monolayer α-In2Se3 (octahedral In down) on NbS2; r2SCAN+rVV10; unrelaxed work of separation W_sep 0.261 J m-2; interlayer distance 3.27 Å; contact work function 6.30 eV; change in vacuum level upon adsorption of the 2D material -1.54 eV
RbHoSe2(0001) on WSe2(0001); r2SCAN+rVV10 with HSE06 band edges (remark: 4f levels left out); valence band discontinuity ΔE_v (positive if higher in the film) 1.05 eV; conduction band discontinuity ΔE_c (positive if higher in the film) 2.20 eV